HSE predicts that a carbon vacancy near the interface of SiO2 with the two polar faces of 4H-SiC in model 3 (3.2 Å into 4H-SiC from interface 2 (C face, (000-1), 4H-SiC/SiO2), site bonded to 4 Si) (remark: one site in one model; a metastable level; a nearby site is lower; a lower state of another sort isn't counted; includes a wider rearrangement of the stack; involves a charge that breaks a bond of the interface's own; this method missed its lab check) has a position of the +1/0 charge transition level relative to the valence-band maximum of 4H-SiC of 1.07 eV, an ε(+1/0) relative to the conduction band minimum of 4H-SiC, measured downward of 2.06 eV, a thermodynamic transition level ε(+1/0) relative to the valence band maximum of amorphous SiO2 of 3.76 eV and a separation between the amorphous SiO2 conduction-band edge and the +1/0 trap level, EC − Et of 3.72 eV.